DFT results

Compound & Space group & System & Method & Remark & Result \\
\hline
WZnCa$_2$O$_6$ & No. 87 & - & HISS+SOC & - & lowest optical phonon at the zone centre (negative if imaginary) -139.7 cm⁻¹ \\
NiIrMnTa & No. 47 & lattice fixed to that of VMnIrNi & PBEsol & - & lowest optical phonon at the zone centre (negative if imaginary) 150.2 cm⁻¹ \\
NbTiPb$_2$O$_6$ & No. 123 & - & CHGNet 0.3.0 (machine-learned potential) & - & lowest optical phonon at the zone centre (negative if imaginary) -121.7 cm⁻¹ \\
AlMg$_4$ & No. 87 & - & PET-MAD-S 1.6 (machine-learned potential) & - & lowest optical phonon at the zone centre (negative if imaginary) 157.9 cm⁻¹ \\
Zn$_4$HgSe$_2$Te$_3$ & No. 160 & -1.2% uniaxial deformation along [11$\bar{2}$0] & PBEsol & - & lowest optical phonon at the zone centre (negative if imaginary) 18.47 cm⁻¹ \\
Zr$_4$Si$_2$CN & No. 164 & biaxially strained by -2.25% in the (0001) plane, cell otherwise fixed & r2SCAN & - & lowest optical phonon at the zone centre (negative if imaginary) 91.44 cm⁻¹ \\
Hf2MoIn & P4/mmm & at 6 GPa & r2SCAN & - & lowest optical phonon at the zone centre (negative if imaginary) 98.66 cm⁻¹ \\
PbGe$_2$ & No. 164 & - & PET-MAD-S 1.6 (machine-learned potential) & metallic, and in good metals electrons carry most of the heat; the lattice part leaves out scattering by electrons, so may be too high & lowest optical phonon at the zone centre (negative if imaginary) 26.83 cm⁻¹; mean lattice thermal conductivity at 300 K 7.029 W/(m K); lattice thermal conductivity across the c axis at 300 K 8.241 W/(m K); lattice thermal conductivity along the c axis at 300 K 4.604 W/(m K); mean lattice thermal conductivity at 300 K with a single isotope of each element 7.210 W/(m K) \\
Zn$_3$CdSe$_3$Te & No. 8 & -3% uniaxial deformation along [001] & HSE06 & - & lowest optical phonon at the zone centre (negative if imaginary) 35.62 cm⁻¹ \\
Al$_5$P$_2$As$_2$Sb & No. 160 & 6 GPa & PBEsol & - & lowest optical phonon at the zone centre (negative if imaginary) 38.01 cm⁻¹ \\
InPO$_2$ & No. 166 & - & SevenNet-l3i5 (machine-learned potential) & doubtful: it relaxed to a cell whose proportions differ from the given one's by over 8% & lowest optical phonon at the zone centre (negative if imaginary) -108.6 cm⁻¹ \\
LuY$_5$N$_6$ & No. 12 & - & r2SCAN & - & lowest optical phonon at the zone centre (negative if imaginary) 120.1 cm⁻¹; mean lattice thermal conductivity at 300 K 11.72 W/(m K); mean lattice thermal conductivity at 300 K with a single isotope of each element 11.72 W/(m K) \\